Compound, Symmetry, Functional, G_Hill [GPa], Isotropic Young's modulus in the Voigt–Reuss–Hill (VRH) scheme [GPa], c11 [GPa], c12 [GPa], c13 [GPa], c33 [GPa]
Li2TaSbO6, R3, SevenNet-0 (machine-learned potential), 89.21, 217.7, 231.3, 52.19, 89.09, 252.6